Simulation summary

TlIn2N3O6 (C2) | rSCAN (remark: doubtful: the cell and its end members may not have kept one structure) | excess enthalpy over a mechanical mixture of P3121 TlNO₂ and P3121 InNO₂ -1.007 meV/atom